When a full inhibitor layer of trimethoxy(phenyl)silane (bound by SiPh(OMe)3 → SiC9H13O3* + ½ H2) on clean Cu(111) surface (1.48 nm² cell, 2.0 molecules per nm²) is calculated with r²SCAN+rVV10 (remark: the full layer is unfavourable at 200 °C and 100 Pa; this layer may not form), the mean length of the C-Cu bonds to the surface is 2.15 Å, the mean length of the O-Cu bonds to the surface is 2.14 Å, the mean Bader charge of a molecule's largest adsorbed fragment is -0.44 e and the change in the cell's dipole moment from the uninhibited surface (positive if its positive end points outward) is 1.45 e Å.